First-principles data

pyrite-type PdF2
functional: r²SCAN
remark: without LO-TO splitting
ω_max(Γ): 385 1/cm

MgCu4Sn [F-43m]
functional: r²SCAN
remark: without LO-TO splitting
ω_max(Γ): 311 1/cm

PbPo [Fm-3m]
functional: r2SCAN+rVV10
remark: without LO-TO splitting
ω_max(Γ): 18 1/cm

Cd3TeSe2 [Fdd2]
functional: r2SCAN+rVV10
remark: without LO-TO splitting
ω_max(Γ): 196 1/cm

K3ReClF6 [P4/mbm]
functional: r²SCAN
remark: has imaginary modes; without LO-TO splitting
ω_max(Γ): 609 1/cm

CaBiO(PO4) [P-1]
functional: r²SCAN
remark: without LO-TO splitting
ω_max(Γ): 1069 1/cm

triplite-type Co2(PO4)F [C2/c]
functional: r2SCAN+U
remark: has imaginary modes; without LO-TO splitting
ω_max(Γ): 1121 1/cm

Sr6Te5Se [C2/m]
functional: r2SCAN+rVV10
remark: without LO-TO splitting
ω_max(Γ): 155 1/cm

Ba2Cu2S3 [C2/m]
functional: r2SCAN+rVV10
remark: without LO-TO splitting
ω_max(Γ): 323 1/cm

BeCdSi2P4 [I-4]
functional: r²SCAN
remark: without LO-TO splitting
ω_max(Γ): 519 1/cm

Ca6SnO8 [Fm-3m]
functional: r²SCAN
remark: without LO-TO splitting
ω_max(Γ): 544 1/cm

Fe3Pt2 [P4/mmm]
functional: r²SCAN
remark: has imaginary modes; without LO-TO splitting
ω_max(Γ): 310 1/cm

UPtGa [P-62m]
functional: r²SCAN
remark: without LO-TO splitting
ω_max(Γ): 186 1/cm

BaIn2O4 [P21/m]
functional: r²SCAN
remark: without LO-TO splitting
ω_max(Γ): 549 1/cm

Cr3(PO4)2 [P21/c]
functional: r2SCAN+U
remark: without LO-TO splitting
ω_max(Γ): 1193 1/cm

Cu6TaNbS8 [P-4m2]
functional: r²SCAN
remark: without LO-TO splitting
ω_max(Γ): 436 1/cm

LiSr3As2H [Pnma]
functional: r²SCAN
remark: without LO-TO splitting
ω_max(Γ): 918 1/cm

Ni8Ge [I4/mmm]
functional: r²SCAN
remark: without LO-TO splitting
ω_max(Γ): 272 1/cm

Mg2MoO4 [P4122]
functional: r2SCAN+U
remark: without LO-TO splitting
ω_max(Γ): 700 1/cm

K2CaThSe4 [P2/m]
functional: r2SCAN+rVV10
remark: without LO-TO splitting
ω_max(Γ): 213 1/cm

SrBe2N2 [I4/mcm]
functional: r²SCAN
remark: without LO-TO splitting
ω_max(Γ): 1045 1/cm

BiAuO3 [Pbcm]
functional: r²SCAN
remark: without LO-TO splitting
ω_max(Γ): 662 1/cm

YZnSbO [P4/nmm]
functional: r²SCAN
remark: without LO-TO splitting
ω_max(Γ): 462 1/cm

ZnMn2GeO6 [R3]
functional: r2SCAN+U
remark: without LO-TO splitting
ω_max(Γ): 662 1/cm

Ag3GeSe2S2 [C2]
functional: r²SCAN
remark: without LO-TO splitting
ω_max(Γ): 355 1/cm

Rb2NpO2Br4 [C2/m]
functional: r2SCAN+rVV10
remark: has imaginary modes; without LO-TO splitting
ω_max(Γ): 944 1/cm

Ag6TeF12 [R-3]
functional: r²SCAN
remark: has imaginary modes; without LO-TO splitting
ω_max(Γ): 421 1/cm

Remeika phase La3Ru4Sn13
functional: r²SCAN
remark: has imaginary modes; without LO-TO splitting
ω_max(Γ): 219 1/cm

Sr4Fe3MoO12 [P4/mmm]
functional: r2SCAN+U
remark: has imaginary modes; without LO-TO splitting
ω_max(Γ): 866 1/cm

InGaF4 [Cmcm]
functional: r²SCAN
remark: without LO-TO splitting
ω_max(Γ): 568 1/cm

Na5PaS5 [C2/m]
functional: r²SCAN
remark: without LO-TO splitting
ω_max(Γ): 338 1/cm

Zn4MnOS4 [Cm]
functional: r²SCAN
remark: without LO-TO splitting
ω_max(Γ): 463 1/cm